Computed values

the reaction CH3O* → CH3* + O* on Ru(0001) by harmonic transition-state theory on optB88-vdW//rev-vdW-DF2 (remark: the same calculation in rev-vdW-DF2 missed its lab check on barriers) → log10 of the forward rate constant in s⁻¹ (200 °C) 0.4, log10 of the forward rate constant in s⁻¹ (300 °C) 2.6, log10 of the forward rate constant in s⁻¹ (400 °C) 4.2, log10 of the backward rate constant in s⁻¹ (300 °C, per site at unit coverages) -5.7